Computed values

trigonal Zr3CN2 in No. 164 by PBEsol => formation energy per atom -1.63 eV per atom